GdMoO4F (P21/c), (10-2) surface
functional: r²SCAN
surface energy γ: 0.44 J m-2

Ta3As (P42/nbc), (110) surface
functional: r²SCAN
surface energy γ: 1.82 J m-2

Zr3GaC (Cmcm), (130) surface
functional: r²SCAN
surface energy γ: 1.86 J m-2

magnesium chromate (Cmcm), (112) surface, spin polarization neglected
functional: r²SCAN
surface energy γ: 0.56 J m-2

Sc6Mg2C (Fm-3m), (111) surface
functional: r²SCAN+rVV10
surface energy γ: 1.26 J m-2

Sr4Ca11MgO16 (I4/mmm), (103) surface
functional: r²SCAN
surface energy γ: 0.92 J m-2

LiSc4Pt3 (I4/mmm), (116) surface
functional: r²SCAN
surface energy γ: 1.40 J m-2

Cu4HfTe4 (P-43m), (311) surface
functional: r²SCAN+rVV10
surface energy γ: 0.59 J m-2

CdUF6 (Fm-3m), (100) surface
functional: r²SCAN+rVV10
surface energy γ: 0.31 J m-2

hexagonal WSi2 (P6222), (10-12) surface
functional: r²SCAN
surface energy γ: 2.01 J m-2

Zn4B6O13 (I-43m), (211) surface
functional: r²SCAN
surface energy γ: 1.33 J m-2

CaSbO3 (R3), (01-12) surface
functional: r²SCAN
remark: may be polar
surface energy γ: 0.55 J m-2

tristrontium silicate (P4/ncc), (111) surface
functional: r²SCAN
surface energy γ: 1.11 J m-2

ZrCrSi (Pnma), (110) surface
functional: r²SCAN
surface energy γ: 2.17 J m-2

tungsten tetraboride (P63/mmc), (10-11) surface
functional: r²SCAN
surface energy γ: 3.05 J m-2

Sb4SeS2 (R-3m), (0001) surface
functional: optB88-vdW
surface energy γ: 0.23 J m-2

inverse spinel zinc orthostannate (P4122), (001) surface
functional: r²SCAN
surface energy γ: 1.22 J m-2

BiMg2VO6 (Pnma), (011) surface
functional: r²SCAN
surface energy γ: 0.93 J m-2

Cd2ZnO3 (Cmc21), (100) surface
functional: r²SCAN
surface energy γ: 1.01 J m-2

TiCu3Zn (Cmcm), (001) surface
functional: r²SCAN
surface energy γ: 1.74 J m-2

Ti2TaSi2 (P4/mbm), (211) surface
functional: r²SCAN
surface energy γ: 2.33 J m-2

CuGe2Sb3 (Cc), (11-1) surface
functional: r²SCAN
surface energy γ: 0.58 J m-2

Ru2TaGe (I4/mmm), (100) surface
functional: r²SCAN+rVV10
surface energy γ: 1.55 J m-2

BaSr4O5 (R-3m), (10-17) surface
functional: r²SCAN
surface energy γ: 0.66 J m-2

Zr2GaC MAX phase, (20-21) surface
functional: r²SCAN
surface energy γ: 1.85 J m-2

Nb3Ge2 (P4/mbm), (211) surface
functional: r²SCAN
surface energy γ: 1.73 J m-2

KGeIO6 (P312), (0001) surface
functional: r²SCAN
surface energy γ: 0.40 J m-2

Ta4Ga2C (Pbam), (010) surface
functional: r²SCAN
surface energy γ: 2.57 J m-2

defect chalcopyrite cadmium gallium selenide, (103) surface
functional: r²SCAN+rVV10
surface energy γ: 0.64 J m-2

Nb2PtAl3 (P63/mmc), (20-21) surface
functional: r²SCAN+rVV10
surface energy γ: 2.45 J m-2

ScNiZn (Cmcm), (001) surface, spin polarization neglected
functional: r²SCAN+rVV10
surface energy γ: 1.86 J m-2

FeSi-type ZrSb, (110) surface
functional: r²SCAN
surface energy γ: 1.18 J m-2